triclinic Al₁₆Cu₁₅InS₁₆Te₁₆ (space group P1, No. 1) (treated as non-magnetic) was studied in B3LYP, where its theoretical energy gap equals 2.01 eV.
trigonal Ca₆O₉Y₂ (space group P3̄1m, No. 162) was studied in r²SCAN, where its E_f equals -3.35 eV atom⁻¹.
Within r²SCAN, orthorhombic C₃ScTa₂ (space group Immm, No. 71) is found to have a K_0 of 282 GPa.
Within r2SCAN+U, orthorhombic Ge₇O₂₀V₃ (space group Cmmm, No. 65) is found to have a theoretical energy gap of 1.18 eV.
Within r²SCAN, cubic Co₇Si₄Ti₄ (space group P4̄3m, No. 215) is found to have a K_0 of 208 GPa.
Within HSE, tetragonal AsCd₂I₃K₂ (space group P4̄m2, No. 115) is found to have a theoretical direct band gap of 2.07 eV and a theoretical band gap with SOC of 1.80 eV.
hexagonal AgBaP (space group P6₃/mmc, No. 194) was studied in HSE, where its theoretical direct band gap equals 1.10 eV and its theoretical band gap with SOC equals 0.73 eV.
Within r2SCAN+U+rVV10, Ni(NO3)2 (space group P-1) (remark: the magnetic order is undecided) is found to have a site magnetic moment (max.) of 1.72 μB, a J_s of 0.12 T and an energy advantage of parallel spin alignment over the best alternative arrangement of -3 meV per magnetic atom.
Within r²SCAN, monoclinic AlC₆GaTa₃Ti₄ (space group P2/m, No. 10) is found to have a net spin moment of 0.00 μB/atom.
a triclinic Cu₃O₈Ta₂(010) slab (space group P1̄, No. 2) was studied in GGA-PBEsol, where its electron work function equals 6.07 eV.
Within r2SCAN+rVV10, Be(NO3)2 (space group I-42d) is found to have a net spin moment of 0.00 μB/atom.
inverse spinel magnesium aluminum oxide (space group P4₁22, No. 91) was studied in r²SCAN, where its crystallographic density D_x equals 3.65 g/cc, its E_compound − E_competing phases equals 19 meV atom⁻¹ and its cohesive energy (E_coh) equals 6.13 eV atom⁻¹. Experiment gives MgAl2O4 (Fd-3m) a cohesive energy of 6.101 eV per atom. Experiment gives MgAl2O4 (spinel, Fd-3m) a density of 3.578 g/cm³ (298 K).